Simulation summary

Formula	Space group	Functional	Imaginary part of the interband dielectric function at 3 eV	Imaginary part of the interband dielectric function at 5 eV
Sr2CuNiN2	Pmmm, No. 47	r2SCAN meta-GGA	5.3	4.9